Cd3ZnS4 (space group Cm) | MACE-MPA-0 (machine-learned potential) | volume: 24.6 Å³ per atom